Simulation summary

* CdCu2GeSe2Te2 (Fmm2, #42): r2SCAN+rVV10 calculated bandgap 0.00 eV
* AgAlCd2Te4 (I-4, #82), (102) face: r²SCAN E_surf 0.30 J/m2
* B2 AlIr: r²SCAN density ρ 13.60 g/cm3, ΔE vs. competing phases -131 meV/atom, atomisation energy per atom 6.39 eV per atom, electronic DOS g(E_F) 0.18 per eV per atom [experiment: density 13.709 g/cm³ (X-ray)]
* Ce3Pt3Bi4 (I-43d), no spin: r²SCAN formation energy from the elements -0.96 eV per atom
* Ir2Sn2Sr3 (Pbcm, #57): r2SCAN+rVV10, with independent particles k (film, λ = 248 nm) 1.58, film n at 248 nm 1.62
* Ba3V4O13 (C2/c): r²SCAN bulk modulus B 45 GPa
* Ba3Ir (P63/mcm): r²SCAN density ρ 4.89 g/cm3, atomisation energy per atom 3.50 eV per atom, electronic DOS g(E_F) 0.77 per eV per atom
* In2S2Se (I41md, #109): r2SCAN+rVV10 mean atomic volume 30.2 Å³/atom
* orthorhombic perovskite O3PrRu: r²SCAN absolute ratio of negative- to positive-Grüneisen mode contributions to thermal expansion at 300 K, calculated with r²SCAN 0.00 %, mean linear thermal expansion coefficient at 300 K within the full quasi-harmonic approximation (r2SCAN) 5.5 ppm/K
* Si3Ti2 (Fmmm, #69): r2SCAN, from the optical spectrum plasma frequency ω_p of the free electrons 2.46 eV
* In2P4SnZn (I-42m, #121): AMSET without the carriers' screening of phonons (r2SCAN's bands fitted to HSE06's, with spin-orbit coupling) POP share of the total hole scattering rate at 600 K (pure crystal) 88 %, AMSET p-type PF_best/PF_worst at 600 K and the optimal doping for the best axis 1.0, peak thermoelectric power factor (PF) for holes along the most favorable axis calculated with AMSET at 600 K 44.3 μW/(cm K²), electrical conductivity σ computed with AMSET for 10¹⁹ cm⁻³ hole doping at 600 K 72 S/cm, AMSET-calculated mobility at 600 K for a hole concentration of 10¹⁹ cm⁻³ 45 cm²/(V s)
* gadolinium niobate (C2/c, #15): r²SCAN mean atomic volume 12.7 Å³/atom
* lanthanum stannate pyrochlore, (110) face: r²SCAN ionization potential 4.78 eV
* As16S17 (P1, #1): r2SCAN+rVV10 mean atomic volume 26.1 Å³/atom
* O5Sc2Ti (Cmcm, #63), temperature: 300: r2SCAN+U lattice thermal conductivity along the most conductive direction at 300 K (BTE, r2SCAN+U) 11.02 W/(m K), directionally averaged isotopically pure lattice thermal conductivity κ_lat at 300 K from the Boltzmann transport equation with r²SCAN+U 10.11 W/(m K), four-phonon scattering fraction for heat-carrying modes at 300 K from the Boltzmann transport equation with r2SCAN+U 7.3 %, MFP above which phonons contribute half of κ_L at 300 K from the Boltzmann transport equation with r²SCAN+U 49.4 nm, κ_L along a at 300 K (BTE, r2SCAN+U) 10.41 W/(m K), b-axis κ_L at 300 K from the phonon BTE with r2SCAN+U 8.85 W/(m K)
* Y12Ni6Zn (Im-3), (100) surface: r²SCAN E_surf 1.21 J/m2
* F5MgMn (P-1, #2): r2SCAN+U (remark: without LO-TO splitting) highest optical phonon frequency at Γ 661 1/cm
* Mg2HgTe3 (Imm2), temperature: 300: Boltzmann equation in r2SCAN+rVV10 average κ_lat (r2SCAN+vdW, 300 K) 1.7 W/(m K), κ_lat along the lowest-conductivity axis (T = 300 K, BTE, r²SCAN) 1.43 W/(m K), lattice thermal conductivity anisotropy ratio κ_max/κ_min at 300 K (BTE, r2SCAN) 1.41, r2SCAN BTE mode-averaged phonon linewidth normalized by frequency at 300 K 3.00 %, ratio of coherence conductivity κ_c to total lattice thermal conductivity κ_L at 300 K (BTE with the r2SCAN functional) 4.00 %
* O6SbTiY (P312, #149): r2SCANh mean atomic volume 12.4 Å³/atom
* NaIrP (P4/nmm): r²SCAN net magnetization 0.00 μB per atom
* Bi2Sn2Te5 (P-3m1, #164): r²SCAN formation energy from the elements -0.27 eV per atom
* Sr4V4O11 (Cmmm): r²SCAN bulk modulus B 154 GPa
* K2PtS2 (Immm, #71), temperature: 600, bands: hse06, carriers: electrons, doping: 19: strained cells' stresses (r2SCAN+rVV10) P-wave modulus (AMSET input) 74 GPa
* GeSe4Zn2 (I-4, #82): r2SCAN+rVV10 bulk modulus B 48 GPa